Q: What does DD-PBE0 on HSE06 geometries give for Pt on the Si site in 4H-SiC (4H polytype, charge 0, spin 1, on the hexagonal site of Si, about Cs symmetry, nucleus: Si with 4 C at 1.85 to 1.89 Å, 3.13 Å from the atom with the most spin, mean of 2 alike) (remark: the ground state is unsure; the isotropic part lacks core polarization)?
A: The ²⁹Si Fermi contact term is -9.46 MHz and the anisotropic HF interaction constant b for ²⁹Si (defined by A∥ = a + 2b) is -0.70 MHz.

Q: What does DD-PBE0 on HSE06 geometries give for a defect pair of substitutional Au and substitutional S in Si (charge 0, spin 1/2, about Cs symmetry, nucleus: Si with 4 Si at 2.36 to 2.37 Å, 5.91 Å from the atom with the most spin, mean of 2 alike) (remark: the isotropic part lacks core polarization)?
A: The ²⁹Si Fermi contact term is -31.8 MHz and the anisotropic HF interaction constant b for ²⁹Si (defined by A∥ = a + 2b) is -4.37 MHz.

Q: What does hybrid DFT (HSE06) give for a defect pair of S on the O site and an O interstitial in low quartz (SiO$_{2}$) (charge +1, spin 1/2, about C1 symmetry, nucleus: Si with 3 O at 1.57 to 1.59 Å and 1 S at 2.17 Å, 2.17 Å from the atom with the most spin) (remark: the isotropic part lacks core polarization)?
A: The ²⁹Si Fermi contact term is 17.7 MHz and the anisotropic HF interaction constant b for ²⁹Si (defined by A∥ = a + 2b) is 0.47 MHz.

Task: estimate the PBEsol on HSE06 geometries result for a defect pair of La on the Zr site and La on the Zr site in zircon (ZrSiO$_{4}$) (charge +2, spin 2, about C2 symmetry, nucleus: Si with 4 O at 1.60 to 1.65 Å, 1.65 Å from the atom with the most spin, mean of 2 alike) (remark: the defect's images may have set the spin's place; the isotropic part lacks core polarization).
Answer: ²⁹Si Fermi contact term 5.19 MHz and anisotropic HF interaction constant b for ²⁹Si (defined by A∥ = a + 2b) -0.20 MHz

Q: What does hybrid DFT (HSE06) give for Ag on the Si site in β-Si$_{3}$N$_{4}$ (charge +1, spin 2, about Cs symmetry, nucleus: Si with 4 N at 1.71 to 1.74 Å, 4.14 Å from the atom with the most spin, mean of 2 alike) (remark: the ground state is unsure; the isotropic part lacks core polarization)?
A: The ²⁹Si Fermi contact term is 5.27 MHz and the anisotropic HF interaction constant b for ²⁹Si (defined by A∥ = a + 2b) is -0.29 MHz.

Task: estimate the PBEsol on HSE06 geometries result for B on Ge's site next to interstitial F in zinc-blende SiGe (F-43m) (an ordered alloy, charge -1, spin 1/2, about Cs symmetry, nucleus: Si with 4 Ge at 2.38 to 2.40 Å, 5.54 Å from the atom with the most spin, mean of 2 alike) (remark: this charge is never the stable one; probably depends on the cell's size; the isotropic part lacks core polarization).
Answer: ²⁹Si Fermi contact term -25.0 MHz and anisotropic HF interaction constant b for ²⁹Si (defined by A∥ = a + 2b) -1.91 MHz

Q: What does DD-PBE0 on HSE06 geometries give for Sc on the Hf site in zircon-type HfSiO$_{4}$ (charge +1, spin 1, about C1 symmetry, nucleus: Si with 4 O at 1.60 to 1.71 Å, 1.71 Å from the atom with the most spin) (remark: a lower, rearranged state exists; the isotropic part lacks core polarization)?
A: The ²⁹Si Fermi contact term is 13.9 MHz and the anisotropic HF interaction constant b for ²⁹Si (defined by A∥ = a + 2b) is 0.54 MHz.

Q: What does r2SCAN on HSE06 geometries give for Co on the Si site in sinoite (Si$_{2}$N$_{2}$O) (charge +1, spin 3, about C1 symmetry, nucleus: Si with 1 O at 1.63 Å and 3 N at 1.71 Å, 3.18 Å from the atom with the most spin) (remark: the isotropic part lacks core polarization)?
A: The ²⁹Si Fermi contact term is -1.99 MHz and the anisotropic HF interaction constant b for ²⁹Si (defined by A∥ = a + 2b) is -0.74 MHz.